rVV10 predicts that As14In2Te19 (P1) (close pair) has an energy of the pair relative to the two isolated defects of -0.144 eV. PET-OMAD-S (machine-learned potential) predicts that ZrMo$_3$S$_7$Cl (P1) (pair in the far arrangement) (remark: doubtful: it includes the strain energy of another functional's geometry) has an energy of the pair relative to the two isolated defects of 1.615 eV. hybrid DFT (HSE06) gives In$_2$Al$_6$SnSb$_7$ (C2) (two dopants in close proximity) (remark: doubtful: it includes the strain energy of another functional's geometry) an energy of the pair relative to the two isolated defects of -0.062 eV. DFT (PBEsol) predicts that W8Ge2GaSi13 (Imm2) (far pair) (remark: doubtful: the reference from which the result counts may be unsound) has an energy of the pair relative to the two isolated defects of 0.282 eV. DFT (r2SCAN) gives Ta$_2$Sn$_4$Pt$_2$PSe$_{15}$ (P3m1) (pair in the far arrangement) (remark: doubtful: it includes the strain energy of another functional's geometry) an energy of the pair relative to the two isolated defects of 0.360 eV. DFT (r2SCAN) gives Zn15CdS10Te6 (P3m1) (middle pair) an energy of the pair relative to the two isolated defects of -0.041 eV. r²SCAN+SOC predicts that La$_5$ZrZn$_6$Sn$_6$ (P31m) (two dopants in close proximity) (remark: doubtful: it includes the strain energy of another functional's geometry) has an energy of the pair relative to the two isolated defects of -0.595 eV. DFT (PBEsol) gives Pt$_{14}$BiSi$_{20}$ (P1) (pair in the far arrangement) (remark: doubtful: the cells may differ in a second way, such as a distortion that only some of them made, so their differences needn't come from the stated change) an energy of the pair relative to the two isolated defects of -0.043 eV. vdW-DF2 gives Ta9Re2Si16 (P1) (close pair) (remark: doubtful: it includes the strain energy of another functional's geometry) an energy of the pair relative to the two isolated defects of -1.229 eV. HSE03+SOC gives Ta4SbS7 (P-3m1) (far pair) (remark: doubtful: it includes the strain energy of another functional's geometry) an energy of the pair relative to the two isolated defects of 0.124 eV. SG4 gives Ga$_8$PGeAs$_5$Sb (P1) (pair arrangement: intermediate) (remark: doubtful: it includes the strain energy of another functional's geometry) an energy of the pair relative to the two isolated defects of 0.060 eV. PET-OMat-S (machine-learned potential) predicts that Mg$_2$CuPt$_{11}$Ga$_2$ (Cm) (two dopants in close proximity) has an energy of the pair relative to the two isolated defects of -0.124 eV. r²SCAN+D3(BJ) gives In$_5$Al$_2$SiSb$_6$ (P1) (pair arrangement: intermediate) (remark: doubtful: the reference from which the result counts may be unsound) an energy of the pair relative to the two isolated defects of 0.174 eV. DFT (r2SCAN) predicts that CdIn5Al2Sb8 (I-4) (far pair) (remark: doubtful) has an energy of the pair relative to the two isolated defects of 0.114 eV. hybrid DFT (HSE06) gives MnIr$_5$Sn$_6$ (P$\bar{3}$1m) (pair arrangement: intermediate) (remark: doubtful: it includes the strain energy of another functional's geometry) an energy of the pair relative to the two isolated defects of -0.078 eV. hybrid DFT (HSE06) gives K$_4$Y$_2$Sb$_2$Se$_7$I (Cm) (pair in the far arrangement) (remark: doubtful: it includes the strain energy of another functional's geometry) an energy of the pair relative to the two isolated defects of -0.815 eV. hybrid DFT (HSE06) gives Ba$_6$Cu$_3$Al$_2$Ga$_{19}$ (P1) (two dopants in close proximity) (remark: doubtful: it includes the strain energy of another functional's geometry) an energy of the pair relative to the two isolated defects of 0.151 eV. DFT (PBEsol) gives ZrAl$_8$B$_{18}$ (R$\bar{3}$m) (pair in the far arrangement) (remark: doubtful) an energy of the pair relative to the two isolated defects of -0.207 eV. PET-OMat-S (machine-learned potential) predicts that V9Zn2Si16 (P1) (close pair) has an energy of the pair relative to the two isolated defects of -0.041 eV. r²SCAN+SOC gives Mg$_2$Ag$_2$Ga$_2$Se$_5$I (P1) (two dopants in close proximity) (remark: doubtful: it includes the strain energy of another functional's geometry) an energy of the pair relative to the two isolated defects of -0.780 eV. DFT (PBEsol) gives Ga7AlSiAs7 (P1) (far pair) (remark: doubtful: the cells may differ in a second way, such as a distortion that only some of them made, so their differences needn't come from the stated change) an energy of the pair relative to the two isolated defects of 0.163 eV. r²SCAN+SOC predicts that Nb$_{10}$LiGa$_7$ (Cm) (pair in the far arrangement) (remark: doubtful: it includes the strain energy of another functional's geometry) has an energy of the pair relative to the two isolated defects of -1.054 eV. DFT (PBEsol) gives Li$_2$H$_2$Zn$_2$C$_2$SeO$_7$ (Cm) (two dopants in close proximity) an energy of the pair relative to the two isolated defects of 0.015 eV. DFT (PBEsol) gives MgCd$_5$Zn$_6$S$_9$Se$_3$ (Cm) (pair in the far arrangement) (remark: doubtful: the reference from which the result counts may be unsound) an energy of the pair relative to the two isolated defects of 0.183 eV. CHGNet 0.3.0 (machine-learned potential) predicts that Ni$_7$PdPt$_8$ (C2/m) (pair in the far arrangement) has an energy of the pair relative to the two isolated defects of -0.002 eV. HISS predicts that Cd$_4$GaP$_7$ (P1) (two dopants in close proximity) (remark: doubtful: it includes the strain energy of another functional's geometry) has an energy of the pair relative to the two isolated defects of 0.059 eV. DFT (PBEsol) predicts that Gd$_6$AsO$_8$ (Cm) (two dopants in close proximity) (remark: doubtful: the cells may differ in a second way, such as a distortion that only some of them made, so their differences needn't come from the stated change) has an energy of the pair relative to the two isolated defects of -7.377 eV. r²SCAN+SOC predicts that Hf$_4$Zn$_5$GaAl$_6$ (Cm) (two dopants in close proximity) (remark: doubtful: it includes the strain energy of another functional's geometry) has an energy of the pair relative to the two isolated defects of 0.051 eV. PET-OMAD-S (machine-learned potential) gives Ba$_4$CuPt$_7$ (Cmm2) (two dopants in close proximity) an energy of the pair relative to the two isolated defects of 0.116 eV. r²SCAN+SOC gives ZnW$_8$N$_9$ (R3m) (two dopants in close proximity) (remark: doubtful: it includes the strain energy of another functional's geometry) an energy of the pair relative to the two isolated defects of 0.498 eV. DFT (PBEsol) predicts that Zn$_2$Si$_{33}$C$_{35}$ (R3) (pair in the far arrangement) (remark: doubtful) has an energy of the pair relative to the two isolated defects of -0.162 eV. DFT (r2SCAN) gives ZnIn$_6$P$_5$As$_2$ (C2) (pair in the far arrangement) an energy of the pair relative to the two isolated defects of 0.061 eV.